Computed values

Task: estimate the DFT-PBEsol result for LaYGaGe (C2).
Answer: volume 24.5 Å³/atom

Q: What does PET-MAD-S 1.6 (machine-learned potential) give for MoPtAl2 (P4/mmm) (-1% biaxial strain in the (001) plane)?
A: The lowest optical phonon frequency at Γ (imaginary shown as negative) is 115.6 1/cm.

Task: estimate the SevenNet-0 (machine-learned potential) result for LaMnSi2 (Cmcm).
Answer: lowest optical phonon frequency at Γ (imaginary shown as negative) 74.69 1/cm

Task: estimate the hybrid DFT (HSE06) result for Cu2Si (Immm) (remark: without LO-TO splitting).
Answer: maximum zone-center phonon frequency (no LO-TO splitting) 267 1/cm

Task: estimate the DFT (LDA) result for Sc3Zn2Ga (P-3m1) (-0.8% biaxial strain in the (0001) plane).
Answer: density of states N(E) averaged over approximately E<sub>F</sub> ± 0.2 eV 0.819 states/eV per atom

Q: What does r²SCAN+rVV10+SOC give for tetragonal LaCuSb (#109)?
A: The density of states N(E) averaged over approximately E<sub>F</sub> ± 0.2 eV is 0.642 states/eV per atom.

Q: What does hybrid DFT (HSE06) give for orthorhombic In<sub>3</sub>GaPSb<sub>3</sub> (#38)?
A: The formation energy is -0.17 eV atom⁻¹.

Task: estimate the DFT-PBEsol result for hexagonal Nb<sub>4</sub>B<sub>2</sub>SnTe (#187) (remark: without LO-TO splitting).
Answer: maximum zone-center phonon frequency (no LO-TO splitting) 637 1/cm